Computed values

formula, system, theory, remark, "Eth (thermochemical, 0 K) [eV]"
AsH2 + I⁺ + 2e⁻ channel in the electron ionization of gas-phase AsH2I, -, CCSD(T)//ωB97X-D3(BJ), not checked against measurements, 12.22
the gas-phase dissociative ionization e⁻ + RuF → Ru⁺ + F + 2 e⁻, -, ωB97M-V//ωB97X-D3(BJ), not checked against measurements; an atom's spin-orbit lowering may be too small, 11.44
gas-phase dissociative ionization e⁻ + Zr(allyl)Cl3 → Zr(allyl)Cl2 + Cl⁺ + 2 e⁻, -, PBE0-D3(BJ)//ωB97X-D3(BJ), not checked against measurements, 17.33
gas-phase dissociative ionization e⁻ + Ta(NtBu)(NMe2)2 → Ta(NMe2)2⁺ + NtBu + 2 e⁻, -, B2GP-PLYP-D3(BJ)//ωB97X-D3(BJ), not checked against measurements; a ground state's spin is unsure, 11.87
gas-phase dissociative ionization e⁻ + BH(NEtMe) → BH⁺ + NEtMe + 2 e⁻, -, CCSD(T)//ωB97X-D3(BJ), not checked against measurements, 14.30
the gas-phase ion-pair formation e⁻ + PhCHO → Ph⁻ + HCO⁺ + e⁻, parent molecule: benzaldehyde, PBE0-D3(BJ)//ωB97X-D3(BJ), not checked against measurements, 11.66
reaction HfH3(SH)(g) + e⁻ → HfH3⁺(g) + SH⁻(g) + e⁻, -, r²SCAN-D4//ωB97X-D3(BJ), not checked against measurements, 9.53
gas-phase ion-pair formation e⁻ + Rh(acac)(CO) → Rh(acac)⁻ + CO⁺ + e⁻, acac: acetylacetonato, r²SCAN-D4//ωB97X-D3(BJ), not checked against measurements; a ground state's spin is unsure, 15.78
gas-phase dissociative ionization e⁻ + InMe(dmp) → In(dmp)⁺ + CH3 + 2 e⁻, dmp: 3-dimethylaminopropyl, ωB97M-V//ωB97X-D3(BJ), not checked against measurements, 7.64
the gas-phase dissociative electron attachment e⁻ + GeEtCl → GeCl⁻ + C2H5, -, ωB97M-V//ωB97X-D3(BJ), not checked against measurements, 1.31
gas-phase dissociative electron attachment e⁻ + Ni(CNMe) → Ni⁻ + CNMe, CNMe: methyl isocyanide, ωB97M-V//ωB97X-D3(BJ), "not checked against measurements; unsure, as CCSD(T) disagrees; the double hybrid and the other functionals disagree", 0.17
the gas-phase dissociative ionization e⁻ + In(O2CH)2 → In(O2CH)⁺ + O2CH + 2 e⁻, -, B2GP-PLYP-D3(BJ)//ωB97X-D3(BJ), not checked against measurements, 11.40
gas-phase dissociative ionization e⁻ + C6H5Cl → C6H4Cl⁺ (SMILES Clc1[c]cccc1) + H + 2 e⁻, parent molecule: chlorobenzene, PBE0-D3(BJ)//ωB97X-D3(BJ), -, 13.42
gas-phase dissociative electron attachment e⁻ + Si(OH)2(OEt)2 → Si(OH)2(OEt)⁻ + OEt, -, ωB97M-V//ωB97X-D3(BJ), not checked against measurements; a structure keeps a stray imaginary mode, 3.82
gas-phase dissociative electron attachment e⁻ + Fe(CO)3(CNMe) → Fe(CO)2(CNMe)⁻ + CO, CNMe: methyl isocyanide, B2GP-PLYP-D3(BJ)//ωB97X-D3(BJ), not checked against measurements; the double hybrid and the other functionals disagree; a ground state's spin is unsure; spin-contaminated; an electronic state is unsure, 1.16
the gas-phase dissociative electron attachment e⁻ + GaEtCl2 → GaCl2⁻ + C2H5, -, PBE0-D3(BJ)//ωB97X-D3(BJ), not checked against measurements, -0.07
gas-phase dissociative electron attachment e⁻ + MoCpMe(CO) → MoCpMe⁻ + CO, -, PBE0-D3(BJ)//ωB97X-D3(BJ), not checked against measurements; a ground state's spin is unsure, 1.39
gas-phase dissociative attachment (e + HfCl3(NC4H8) → NC4H8⁻ + HfCl3), ligand: pyrrolidino, r²SCAN-D4//ωB97X-D3(BJ), not checked against measurements, 3.54
TiF2Cl + F⁻ channel of DEA to gaseous TiF3Cl, -, ωB97M-V//ωB97X-D3(BJ), not checked against measurements, 2.10
gas-phase dissociative electron attachment e⁻ + MoO2Cl2(SMe2) → MoOCl2(SMe2)⁻ + O, -, ωB97M-V//ωB97X-D3(BJ), not checked against measurements, 3.56
"e + CH2ClCH2Cl → H + CH2ClCHCl+ + 2e (dissociative ionization, gas phase)", "parent molecule: 1,2-dichloroethane", B2GP-PLYP-D3(BJ)//ωB97X-D3(BJ), this method's mean absolute error is over its lab check's limit, 12.19
the gas-phase dissociative ionization e⁻ + Ir(Me-amd)(CO) → Ir(Me-amd) + CO⁺ + 2 e⁻, "Me-amd: N,N'-dimethylacetamidinato", ωB97M-V//ωB97X-D3(BJ), not checked against measurements, 17.22
the gas-phase dissociative ionization e⁻ + SiH2Cl → SiH2 + Cl⁺ + 2 e⁻, -, ωB97M-V//ωB97X-D3(BJ), not checked against measurements, 16.59
gas-phase ion-pair formation e⁻ + ZrMeF3 → ZrF3⁺ + CH3⁻ + e⁻, -, ωB97M-V//ωB97X-D3(BJ), not checked against measurements, 11.00